Crystal  Symmetry  System  Theory  Remark  Result  experiment
cubic Mg$_2$C (magnesium methanide)  Fm-3m  +2.25% biaxial strain in the (110) plane, other dimensions held  DFT (PBEsol)  doubtful  mean electronic relative permittivity 9.288; long-wavelength refractive index (mean over directions) 3.048  -
tetragonal Ga$_2$InP$_3$  I-4m2  -  r2SCAN meta-GGA  -  volume 22.0 Å³ per atom  -
Ca4PCl5  C2/m  -  PET-OMat-S (machine-learned potential)  without LO-TO splitting  highest zone-center phonon frequency 288 cm⁻¹  -
orthorhombic B$_2$FeRe  Amm2  -  DFT (PBEsol)  -  density of states within about 0.2 eV of the Fermi level 0.634 states/eV per atom; mean Fermi velocity 3.195 10⁵ m/s; spin polarisation near the Fermi level -39.95 %; largest spin moment on one atom 1.365 μB  -
tetragonal Co$_2$PdSi$_2$  P4/mbm  -  DFT (PBEsol)  -  resistivity at 300 K 18.1 μΩ cm  -
triclinic KS$_3$Sn  P-1  -  r2SCAN+D3(BJ)-ATM  -  hole mass (harmonic mean over directions) 1.593 m_e  -
tetragonal Ge$_2$HfO$_8$Ti  I-4  -  HSE06+BSE  -  binding energy of the lowest direct exciton 0.628 eV; energy of the lowest bright exciton 3.717 eV; refractive index at 589 nm with excitons 2.316  -
orthorhombic Br$_2$ClCs$_2$I$_3$S  Fmm2  -  DFT (PBEsol)  -  longitudinal speed of sound in a polycrystal 2.070 km/s; transverse speed of sound in a polycrystal 1.151 km/s; elastic Debye temperature 115.7 K  -
rhombohedral Mo$_2$S$_3$Se$_3$Ti  R3  -  r2SCAN+rVV10  -  density 5.444 g/cm³; mean distance to the nearest neighbour 2.446 Å; lattice constant a 5.747 Å; lattice constant c 18.33 Å; mean distance from the Mo site to its 6 nearest neighbours 2.487 Å  -
K2InLiTeSe  I212121  -  HSE06 hybrid DFT  -  volume 32.3 Å³ per atom  -
MoAl4  I4/m  -  r2SCAN meta-GGA  -  density of states within about 0.2 eV of the Fermi level 0.478 states/eV per atom; Drude plasma energy (mean over directions) 2.693 eV; Drude plasma energy (in the basal plane) 2.745 eV; Drude plasma energy (along c) 2.587 eV; resistivity times mean free path, ρλ (mean over directions) 21.86 10⁻¹⁶ Ω m²; resistivity times mean free path, ρλ (in the basal plane) 20.66 10⁻¹⁶ Ω m²  -
monoclinic Cu$_3$Sn$_2$  C2/m  -  PET-OMAD-S (machine-learned potential)  -  volume 16.5 Å³ per atom  -
rhombohedral CCuNb$_2$  R-3m  -  r2SCAN meta-GGA  -  density 7.816 g/cm³; mean distance to the nearest neighbour 2.318 Å; lattice constant a 3.129 Å; lattice constant c 19.64 Å; mean distance from the Cu site to its 12 nearest neighbours 2.933 Å  -
trigonal AgCs$_3$MoO$_8$W  P3m1  -  DFT (PBEsol)  doubtful  hole mass (harmonic mean over directions) 5.319 m_e  -
hexagonal WN (tungsten mononitride)  P6$_3$mc  -  HISS  -  calculated band gap 0.00 eV  -
YScO4  Cm  at 9 GPa  HSE06+BSE  -  binding energy of the lowest direct exciton 1.025 eV; energy of the lowest bright exciton 4.580 eV; refractive index at 589 nm with excitons 2.126  -
monoclinic Ge$_4$PbSi  Cc  -  DFT (PBEsol)  -  formation energy 0.13 eV per atom  -
trigonal BiO$_2$SY  P3m1  -  DFT (PBEsol)  -  volume 17.1 Å³ per atom  -
tetragonal SnTiZr$_2$  P4/mmm  -  HSE12s  -  calculated band gap 0.00 eV  -
ScPdAs  F-43m  -  DFT (PBEsol)  -  formation energy -1.06 eV per atom  -
Al2NP  R3m  -3.6% biaxial strain in the (0001) plane, other dimensions held  SCAN+rVV10  -  energy relative to the unstrained cell 35.94 meV/atom; mean in-plane stress, positive in tension -10.85 GPa  -
tetragonal Be$_3$O$_4$Zn  I-42m  -  SOGGA  -  calculated band gap 4.29 eV  -
tetragonal CaPtZn$_2$  P4/mmm  -  r2SCAN meta-GGA  without LO-TO splitting  highest zone-center phonon frequency 260 cm⁻¹  -
Mg4STe3  Amm2  -  r2SCAN+D3(BJ)  -  formation energy -1.16 eV per atom  -
rhombohedral Cl$_6$HgKNaPb  R3  -  HSE06 hybrid DFT  -  hole mass (harmonic mean over directions) 0.942 m_e; energy of mixing from K2PbHgCl6 and Na2PbHgCl6 in the R3 structure 4.933 meV/atom  -
tetragonal BiS$_4$Sb$_3$Sc$_4$  I4mm  -  vdW-DF-C09  doubtful: it includes the strain energy of another functional's geometry  formation energy -1.39 eV per atom  -
Ba2N  P4/nmm  on the lattice of Ba2O  optPBE-vdW  without LO-TO splitting  highest zone-center phonon frequency 486 cm⁻¹  -
ilmenite-type zinc metatitanate  R-3  -  HSE06 hybrid DFT  -  calculated band gap 4.86 eV  band gap 3.1 eV
Zn4OTe2S  P-42m  -  DFT-LDA  -  density of states within about 0.4 eV of the Fermi level 0.160 states/eV per atom  -
tetragonal AuBr$_2$Cs$_3$  I4/mmm  -  MACE-MPA-0 (machine-learned potential)  -  bulk modulus 8 GPa  -
tetragonal CuGeHf$_2$  P4/mmm  -  N12  -  calculated band gap 0.00 eV  -
hexagonal CrGe$_2$  P6$_2$22  -  SevenNet-l3i5 (machine-learned potential)  -  volume 14.4 Å³ per atom  -